## trigonal SnSrF<sub>6</sub> (P312, no. 149), lead dopant on a tin site (Pb<sub>Sn</sub>), 1 in 6
hybrid DFT (HSE06) results
computed widest gap in the density of states around E<sub>F</sub>: 6.618 eV
computed occupied-unoccupied gap: 6.618 eV

## Sc2ZrPd (P4/mmm), (110) surface, 4.6 Å film
SevenNet-0 (machine-learned potential) results
E<sub>surf</sub>: 1.16 J m-2

## cubic Na<sub>4</sub>HF<sub>3</sub> (Pm-3m, no. 221), lithium dopant on a sodium site (Li<sub>Na</sub>) (next to 4 F and 2 H), 1 in 16
hybrid DFT (HSE06) results
remark: doubtful: it includes the strain energy of another functional's geometry
substitution energy: -0.14 eV

## orthorhombic PtSnO<sub>4</sub> (Cmmm, no. 65)
hybrid DFT (HSE06) results
computed bandgap: 1.49 eV

## tetragonal Rh<sub>2</sub>YAs<sub>2</sub> (P4/nmm, no. 129), (100) surface plane, 4.2 Å film
MS1 results
remark: doubtful: it includes the strain energy of another functional's geometry
E<sub>surf</sub>: 1.14 J m-2

## hexagonal AlNi<sub>3</sub> (P6<sub>3</sub>/mmc, no. 194), (0001) surface plane, 8.1 Å film
DFT-LDA results
net spin moment: 0.16 μB per atom

## orthorhombic ordered SnS<sub>0.5</sub>Se<sub>1.5</sub> (Pmn2<sub>1</sub>, no. 31)
DFT-LDA results
hole conductivity effective mass (directional harmonic mean): 0.460 m_e

## rhombohedral AlGa<sub>2</sub>Pd<sub>4</sub>Ca (R-3m, no. 166), neutral palladium monovacancy (V<sub>Pd</sub>) (14-fold site), 32-atom cell, from the pure elements
r²SCAN-L results
remark: doubtful: it includes the strain energy of another functional's geometry
E<sub>form</sub>: 1.53 eV

## tetragonal Mn4P2U (P4_2/mnm), (0 0 1)-oriented surface, 3.6 Å film
DFT (PBEsol) results
remark: doubtful
density of states within about 0.2 eV of the Fermi energy: 1.361 states/eV per atom
spin polarisation in the vicinity of the Fermi level: 7.34 %
highest spin magnetic moment among all atomic sites: 0.914 μ_B

## tetragonal Ni<sub>2</sub>RuY<sub>3</sub> (P4/mmm, no. 123)
DFT (PBEsol) results
remark: without LO-TO splitting
top zone-centre optical mode: 208 cm^-1

## Bi3S4 (R-3m)
r²SCAN+D3(BJ) results
lattice parameter a: 4.186 angstrom
c-axis length: 36.20 angstrom

## tetragonal ordered Mg<sub>0.4</sub>Cd<sub>0.2</sub>Zn<sub>0.4</sub>Te (I-4m2, no. 119)
hybrid DFT (HSE06) results
computed bandgap: 2.24 eV

## monoclinic ordered Cd<sub>0.125</sub>Zn<sub>0.875</sub>S (Pm, no. 6), mercury dopant on a zinc site (Hg<sub>Zn</sub>) (site 4 of 7), 1 in 14
SevenNet-0 (machine-learned potential) results
substitution energy: 1.54 eV

## trigonal CuPd<sub>2</sub>Mg<sub>6</sub> (P-3m1, no. 164), (11-20) surface plane, 6.9 Å film
HSE12s results
computed bandgap: 0.00 eV

## tetragonal NiPt<sub>2</sub>CoFe<sub>6</sub> (P4mm, no. 99), (110) surface plane, 3.8 Å film
hybrid DFT (HSE06) results
computed bandgap: 0.00 eV

## rhombohedral ordered In<sub>0.25</sub>Ga<sub>0.75</sub>P<sub>0.875</sub>As<sub>0.125</sub> (R3m, no. 160)
DFT (r2SCAN) results
lattice parameter a: 3.951 angstrom
c-axis length: 77.75 angstrom